Simulation summary

Calculations on a C atom (in C5H9N2, which has no bond to the surface; bonded to H, C and N; one of 2 alike) of reacted 1,3-dimethylimidazol-2-ylidene (turned into C5H9N2 (with H from the slab, with no bond to the surface)) on hydroxylated α-cristobalite SiO₂(101) (single silanols, 4.9 OH/nm²) (at a coverage of 0.61/nm²) with r²SCAN ΔSCF on r²SCAN+rVV10 geometries (remark: not checked against measurements; other products may be lower) yield a core-level C 1s binding-energy shift (relative to C bonded to H, C and N in gaseous IMe) of 1.30 eV, an initial-state part of the C 1s shift (relative to C bonded to H, C and N in gaseous IMe) of 1.89 eV and a final-state (screening) part of the C 1s shift (relative to C bonded to H, C and N in gaseous IMe) of -0.59 eV.